Computed values

harmonic transition-state theory on rev-vdW-DF2 gives the reaction Ir(CH2CHCH2)(CO)3* → Ir(CH2CCH2)(CO)3* + H* on Ir(111) precovered with 7.4 O per nm² (1.61 nm² cell) (remark: this method missed its lab check on clean surfaces' barriers; the barrier may be far too high, as the path may not begin at the reactant's lowest pose; may be too fast, as any rise to the separated fragments isn't counted) a log10(reaction probability per collision from the gas) at 300 °C, site blocking by the layer ignored of 0.0. B3LYP-D4/C-PCM gives the second transition state in the aqueous cleavage of the Si-O bond of SiF3-OHf(OH)3 (a cluster model of a silicate of Hf) by H3PO4 (3 further explicit waters, etchant at 1 mol/L, associative path; at this point: H transfer) a Si-O bond distance (bond to the leaving group) of 1.667 angstrom and an absolute value of the imaginary frequency of 750 1/cm. HSE06 on r²SCAN geometries predicts that a Zn atom (bonded to 3 O and 1 H; to 5 O without the defect; 1.80 Å from the defect) at two interstitial H from a split H2 (charge 0; as one H on metal and a hydroxyl; the metals nearest to either H are Zn at 1.7 Å, Zn at 1.8 Å, Ga at 2.3 Å, Zn at 2.5 Å and In at 2.7 Å) in amorphous multicomponent oxide with In, Ga and Zn cations in a mole ratio of 1:3:6 (remark: such values missed their lab check; a learned potential made the glass; the sign means little, as η is near 1) has a ⁶⁷Zn quadrupole coupling constant (C_Q) of -27.1 MHz. r²SCAN gives the H_i–Si_Al center in rhombohedral lanthanum aluminium oxide (charge 0, C1 symmetry, local vibrational mode: the 3rd highest of 3) (remark: may depend on the cell's size and k-points) a mode kinetic energy fraction on the defect H of 0.92, a squared amplitude of the normalised mass-weighted eigenvector on one O atom at a distance of 1.73 Å from the defect Si of 0.04 and a polar angle θ of the displacement relative to c (defect H) of 42 °. PBEsol + non-self-consistent spin-orbit coupling on rescaled r²SCAN geometries predicts that a free-standing [100] NW (diameter 0.62 nm) of TaC (tantalum(IV) carbide) (Fm-3m) (wire stoichiometry Ta6C6, 12 atoms in the 1D unit cell, temperature 300 K, axial current flow) (remark: not checked against measurements) has a ballistic Landauer conductance at μ − EF = -0.2 eV of 3.00 G₀, a ballistic Landauer conductance at μ − EF = -0.1 eV of 3.21 G₀, a ballistic Landauer conductance at μ − EF = +0.1 eV of 3.63 G₀ and a ballistic Landauer conductance at μ − EF = +0.2 eV of 3.91 G₀. PBEsol on HSE06 geometries gives the Ga_Si–Au_Si center in Si (elemental silicon) (charge +1, spin 1/2, about Cs symmetry, nucleus: Si with 4 Si at 2.36 Å, 3.78 Å from the atom with the most spin) (remark: the isotropic part lacks core polarization) an A_iso(²⁹Si) of -8.23 MHz and an axial component b of the ²⁹Si hyperfine tensor (A∥ = a + 2b) of -2.72 MHz. r²SCAN + one-dimensional multiphonon theory with HSE06 coupling predicts that the V_N–Si_Al center in AlN (aluminium nitride) (net magnetization 0 μB (q = 0), 1 μB (q = -1)) (remark: other routes probably dominate; such values missed their lab check badly, and real capture can be far faster) has a direct NMP electron capture cross section, 300 K, charge state 0 of 3.6e-17 cm². LC-ωPBE-D3(BJ)/SMD//B3LYP-D4 with no outer waters and a literature proton hydration energy predicts that the aqueous-phase deprotonation [Hg(C6H5N3)(H2O)5]²⁺ → [Hg(C6H5N3)(OH)(H2O)2]⁺ + H⁺ + 2 H2O (ligand, in any protonation state: benzotriazole) (remark: the same calculation in ωB97M-V/SMD missed its lab check; the method's mean absolute error on like measurements is 4.1 log units) has an acid dissociation constant (pKa) at 25 °C of -3.0. DD-r²SCAN predicts that the Zr_In–Mg_In center in bixbyite diindium trioxide (lowest formation energy configuration for each q) (remark: not checked against measurements) has a lowest principal elastic dipole moment at charge 0 (positive sign: defect expands the lattice) of -6.2 eV, a P2 (q = 0), elastic dipole tensor eigenvalue with P1 ≤ P2 ≤ P3 (positive for expansion) of -5.5 eV and a maximum eigenvalue of the elastic dipole tensor Pij for q = 0 (positive = expansive) of -5.0 eV. LAK on r²SCAN geometries predicts that an O atom (bonded to 1 In and 3 Zn; 2.92 Å from the defect) at an O vacancy holding one H (charge +1; as H on metal; the missing O was bonded to 4 Zn; nearest metals Zn at 1.9 Å, Zn at 2.0 Å, Zn at 2.1 Å, Zn at 2.7 Å and Zn at 3.4 Å) in amorphous In-Zn oxide (In:Zn = 1:3) (remark: such values missed their lab check; a learned potential made the glass) has a ¹⁷O quadrupole coupling C_Q (eQV_zz/h) of -1.93 MHz. HSE gives near-interface H interstitial in HfSiO4/Si(001) (0.2 Å into the amorphous HfSiO4 from interface 1, the upper (001) face of Si against HfSiO4, bonded to 1 Hf + 1 Si at charge +1, bonded to 1 Si at charge -1) (remark: one site in one model; a metastable level; its rebonding leaves an atom further out short of a bond; this method missed its lab check) a trap energy ET − EV for the 0/-1 transition, referenced to the Si valence band of 0.41 eV, a depth of the (0/-1) transition level below the Si conduction band edge of 0.72 eV, a (0/-1) charge transition level above the VBM of amorphous HfSiO4 of 3.17 eV and a depth of the (0/-1) defect level below the conduction band edge of amorphous HfSiO4 of 2.73 eV. HSE06-D3(BJ)//r²SCAN+rVV10 gives the reaction Al(CH3)2* → AlCH3* + CH3* (decomposition of an adsorbed fragment; the group's CH3 moves to a surface In atom that is bonded to its site, and its Al atom bonds to a surface As atom that is two bonds from its site) at two bonded surface atoms (In-CH3 and As-Al(CH3)2) on otherwise clean InAs(110) surface (lateral cell area of 1.57 nm²) (remark: not checked against measurements; the surface rearranged as it relaxed) a reaction energy of 0.50 eV and a ΔE_rxn, product at the best site found of 0.11 eV. r²SCAN ΔSCF on r²SCAN+rVV10 geometries predicts that an O atom (bonded to H and C; accepting an H bond from O, donating 2 H bonds to O) of intact adsorbed 2,2,6,6-tetramethyl-3,5-heptanedione (enol) on amorphous Al2O3 with 7.2 OH per nm² (coverage 0.45 per nm²) (remark: not checked against measurements; one small patch, and a learned potential made the glass; the surface is metastable, as it has a lower form) has a core-level O 1s binding-energy shift (relative to O bonded to H and C in gaseous Hthd) of 0.61 eV, an initial-state part of the O 1s shift (relative to O bonded to H and C in gaseous Hthd) of 1.44 eV and a final-state (screening) part of the O 1s shift (relative to O bonded to H and C in gaseous Hthd) of -0.83 eV. r²SCAN ΔSCF on r²SCAN+rVV10 geometries gives a C atom (in C7H9; bonded to 3 C, and to Ru of the surface) of the adsorbed product of the step Ru(EtCp)2 → Ru(EtCp)* + EtCp* on pristine Ru(0001) (surface concentration Γ = 0.99 nm⁻²) (remark: not checked against measurements; the product may have lower forms) a core-level C 1s binding-energy shift (relative to C bonded to 3 C and Ru in gaseous Ru(EtCp)2, after adding the adsorbate-free surface's work function) of -0.25 eV, an initial-state part of the C 1s shift (relative to C bonded to 3 C and Ru in gaseous Ru(EtCp)2, after adding the adsorbate-free surface's work function) of 2.20 eV and a final-state (screening) part of the C 1s shift (relative to C bonded to 3 C and Ru in gaseous Ru(EtCp)2, after adding the adsorbate-free surface's work function) of -2.45 eV. DLPNO-CCSD(T)/CBS//B3LYP-D4 plus ωB97M-V/SMD solvation gives the solution-phase (aqueous) cleavage of Si-O in Si(OH)3-OH by the OH⁻ ion (+1 explicit H2O, [etchant] = 1 M, associative route) (remark: this method missed its lab check; with so few waters the separated reactants lie too high, so the etchant seems too reactive) a G_rel of the reactant complex (RC) at 25 °C, with the infinitely separated reactants set to zero of -28.7 kJ/mol, a free energy of TS1 (Si–O formation with H transfer) relative to the isolated reactants at 25 °C of 22.6 kJ/mol, a relative Gibbs energy of the intermediate adduct (25 °C, separated reactants taken as zero) of -15.5 kJ/mol, a ΔG(TS2, Si–O cleavage + H transfer) vs. separated reactants at 25 °C of 22.4 kJ/mol and a relative Gibbs energy of the post-reaction complex (25 °C, separated reactants as zero) of -27.6 kJ/mol. TASK on r²SCAN+rVV10 geometries predicts that a short-circuited W(110)/wurtzite Al0.67Sc0.33N(0001)/W(110) capacitor (8 cation planes thick, ordered alloy with zigzag chains of the rarer cation, bcc W strained to fit the film, abrupt single-domain model, with 1/3 N removed for each outermost cation at its top interface, polarized toward the top interface) (remark: the same calculation in HSE06 missed its lab check) has an n-type Schottky barrier with polarisation pointing away from the interface of 1.32 eV, an electron barrier Φe at the interface with positive bound polarization charge of 1.46 eV, a φBp at the interface where P points from the electrode into the film of 2.65 eV and a p-type SBH (polarization into the interface) of 2.51 eV. ωB97M-V//ωB97X-D3(BJ) predicts that the gas-phase ligand exchange Al(CH3)2Cl + Al(N(CH3)2)3 → Al(N(CH3)2)(CH3)Cl + Al(N(CH3)2)2(CH3) (remark: not checked against measurements) has a ΔHr(T = 298 K) of -12.1 kJ/mol, a ΔG of reaction at 100 °C and 1 bar of -16.6 kJ/mol, a ΔG of reaction at 200 °C and 1 bar of -18.0 kJ/mol, a ΔG of reaction at 300 °C and 1 bar of -19.3 kJ/mol and a ΔG of reaction at 400 °C and 1 bar of -20.7 kJ/mol. r²SCAN on HSE06 geometries predicts that the Al_Zr–Al_Hf center in ordered Hf0.5Zr0.5O2 (Pc) (polar orthorhombic phase, Hf and Zr in alternate (001) planes, charge -1, spin 1/2, about C1 symmetry, nucleus: O with 2 Zr at 2.00 to 2.10 Å and 1 Hf at 2.03 Å, 2.83 Å from the atom with the most spin) (remark: this charge is never the stable one; the sign means little, as η is near 1) has a ¹⁷O NQCC of -1.16 MHz. PBEsol on HSE06 geometries gives a W_Ga center in InGaZnO4 (indium gallium zinc oxide) (P2/m) (Ga/Zn order: rows, defect charge: +2, electron spin S: 1/2, approx. point group: Cs) (remark: sensitive to the k-mesh) a N↑ − N↓ summed over all Ga atoms of 0.05 electrons, a N↑ − N↓ summed over all In atoms of 0.03 electrons, a N↑ − N↓ summed over all O atoms of 0.34 electrons, a N↑ − N↓ summed over all W atoms of 0.55 electrons and a N↑ − N↓ summed over all Zn atoms of 0.02 electrons. optB88-vdW//rev-vdW-DF2 predicts that CH adsorbed on the ScSi (010) face terminated by scandium and silicon (c axis shortest, b axis longest) (remark: the same calculation in rev-vdW-DF2 missed its lab check) has a formation energy relative to CH4(g) and H2(g) of 1.29 eV. ωB97M-V//ωB97X-D3(BJ) gives the gas-phase dissociation MnCp(CO)2(N2)⁻ (in loosely held pieces) → Mn(CO)2(N2)⁻ + Cp (remark: not checked against measurements; the double hybrid and the other functionals disagree; a ground state's spin is unsure; spin-contaminated) a 0 K dissociation energy of 3.85 eV. HSE gives the V_Si–P_Si center in zircon-type hafnium(IV) silicate (charge 0, spin 1/2, about C1 symmetry, nucleus: Hf with 8 O at 1.96 to 2.41 Å, 3.18 Å from the atom with the most spin) (remark: the isotropic part lacks core polarization) an isotropic hyperfine coupling constant of ¹⁷⁷Hf of -5.40 MHz and a ¹⁷⁷Hf anisotropic hyperfine parameter b (A∥ = a + 2b) of -0.23 MHz. harmonic transition-state theory on rev-vdW-DF2 predicts that SiH3CH3(a) → CH3(a) + SiH3(a) on Si-terminated TaSi2(10-12) with 7.9 adsorbed CH3O per nm² (lateral cell area: 1.53 nm²) (remark: this method missed its lab check on clean surfaces' barriers; the surface itself rearranges; the layer rearranges into a lower form than its reference; an adsorbed state may be short-lived; it may split as it lands; the layer has a lower arrangement that the search missed; the barrier may be too high, as the path starts above the reactants' lowest state; counts from the reactant's rearranged layer; the top may be too high, as its layer is in a higher form than the reactant's; the search may have missed a lower arrangement of the layer; may include a further rebuilding of the surface) has a log10 of the rate constant of the forward reaction in s⁻¹ at 200 °C of -28.0, a log10 of the rate constant of the forward reaction in s⁻¹ at 300 °C of -21.3 and a log10 of the rate constant of the forward reaction in s⁻¹ at 400 °C of -16.7. rev-vdW-DF2 gives the decomposition of adsorbed Hf(CH3)2 to adsorbed Hf(CH2)(CH3) and adsorbed H on silicon-terminated HfSi(210) (indexed with b < c < a) a d(C–H) at the transition state for the bond being cleaved of 1.75 angstrom, an absolute value of the transition-state imaginary frequency, frozen slab of 896 1/cm, a net Bader charge of the adsorbate at the transition state of -0.28 e and a zero-point vibrational energy correction to the forward reaction barrier of -0.15 eV. HSE06-D3//r²SCAN+rVV10 predicts that CF2 on SH/H-terminated Ge(100)-(2×1), one of each per dimer, with the SH groups all on one side of the dimer row (associative (non-dissociative) adsorption at 0.78 nm⁻²) (remark: not checked against measurements; at best metastable, as a reacted form is lower in r2SCAN+rVV10) has an adsorption energy E_ads (negative = exothermic) of -0.20 eV. rev-vdW-DF2 gives N(CH3)2 adsorbed on the Si-terminated NbSi2(10-12) surface precovered with 13.7 Si atoms/nm² (lateral cell area: 1.53 nm²) (remark: this method missed its lab check on clean surfaces; the surface itself rearranges; the layer rearranges into a higher form than its reference, and a lower one may exist; the layer has a lower arrangement that the search missed) a formation energy E_f with respect to gaseous CH4, NH3 and H2 of 0.84 eV and a ΔE_ads relative to the clean surface (positive = weaker adsorption) of 0.30 eV. HSE gives the Be_B–Al_B center in h-boron nitride (P6_3/mmc) (at the measured lattice, charge 0, spin 1/2, about C1 symmetry, nucleus: N with 3 B at 1.43 to 1.47 Å, 2.4 Å from the atom with the most spin) a PAW-sphere p spin population of the atom of 0.034 electrons. r²SCAN with HSE06 band edges gives Cd on C's site in Si2CN4 (Aea2) (with chemical potentials relative to the elements of -0.08 eV for Cd and 0 eV for C) (remark: the host itself is unstable; the chemical potentials are unsure; not converged with the cell's size; an unsure finite-size correction; not checked against measurements) a formation energy (charge +4, Fermi level at VBM) of -0.09 eV and a formation energy (charge +3, Fermi level at VBM) of -0.13 eV. HSE06 ΔSCF on r²SCAN+rVV10 geometries predicts that an N atom (in C8H26N4Zr; bonded to 2 C and Zr; one of 2 alike) of reacted Zr(NMe2)4 (turned into C8H26N4Zr (with H2 from the slab, on O)) on hydroxylated monoclinic HfO2(001), with 7.6 bridging OH per nm² (coverage 0.95 per nm²) (remark: its lab check passed, but had no case like this; other products may be lower) has an EB(N 1s) (adsorbate-free surface E_vac = 0, calibrated to one experimental line) of 403.12 eV. LAK ΔSCF on r²SCAN geometries gives an O atom (of a hydroxyl; neighbours Ga at 1.86 Å (which has 4 O), Ga at 1.88 Å (5 O); H at 0.994 Å; 0.99 Å from the defect) at interstitial H (charge +1; as a hydroxyl; nearest metals Ga at 2.5 Å, Ga at 2.6 Å, Ga at 2.8 Å, Ga at 2.9 Å and In at 3.1 Å) in amorphous In-Ga-O with In:Ga = 1:2 (remark: a learned potential made the glass; includes a lasting rearrangement of the glass; without the cell's charged background, about 0.2 eV higher per unit of positive charge) an oxygen 1s core-level binding energy minus its mean value in the film without defects of 1.70 eV. harmonic transition-state theory on rev-vdW-DF2 predicts that the reaction Mo(PhMe)2* → Mo(cyclo[C(CH2)CHCHCHCHCH])(PhMe)* + H* on Mo(110) precovered with 9.1 H per nm² (lateral cell area: 1.75 nm²) (remark: this method missed its lab check on clean surfaces' barriers; may be too fast, as any rise to the separated fragments isn't counted) has a log10 of the rate constant of the forward reaction in s⁻¹ at 200 °C of 11.4, a log10 of the rate constant of the forward reaction in s⁻¹ at 300 °C of 11.7 and a log10 of the rate constant of the forward reaction in s⁻¹ at 400 °C of 11.9. r²SCAN+rVV10 predicts that the band of the O-H stretch of weakly hydrogen-bonded OH bonded to Si (2 modes per cell) at the reacting site before the step O-Ru(C5H5)* + HCOOH → O-Ru(O2CH)* + CpH (earlier: RuCp2 binds at O-H and loses Cp as CpH) on hydroxylated α-cristobalite SiO2(101) (single silanols, 4.9 OH/nm²) (A_cell = 1.6 nm²) (remark: such values missed their lab check in r2SCAN+rVV10) has an intensity-weighted harmonic frequency ΣI_iω_i/ΣI_i of 3680 1/cm and a harmonic frequency with H replaced by D of 2681 1/cm.